Calculated properties

Calculations on Ga–O bond cleavage in Ga(OH)2(H2O)-OGa(OH)2(H2O) (Ga2O3 cluster model) by acetic acid in aqueous solution (3 additional explicit H₂O, etchant at 1 mol L⁻¹, path starting with binding of the new group at the metal center) with ωB97M-V/SMD//B3LYP-D4 (remark: this method missed its lab check; includes the metal's uptake of water; the metal may hold too few waters; forms with a further bridge, which can be much lower, were left out) yield a Gibbs energy of the intermediate relative to the separated reactants (with the bond whole and a new group other than water on the metal, 25 °C) of -31.6 kJ/mol and a Gibbs energy of the product complex relative to the separated reactants (25 °C) of -7.7 kJ/mol.